At the r²SCAN level, the barium hafnium tantalum oxide Ba2HfTaO6 in P4/mmm, No. 123 (+1% biaxial strain in the (110) plane) shows a volume per atom of 14.3 Å3/atom.
At the SevenNet-l3i5 (machine-learned potential) level, Ti2Co3Ag2 in R3m shows an elastic tensor component C44 of 28.15 GPa, an isotropic Poisson ratio (VRH) of 0.388, a polycrystalline longitudinal sound velocity of 4.312 km s⁻¹, a v_t (polycrystal) of 1.844 km s⁻¹ and a θ_D from elastic constants of 253.7 K.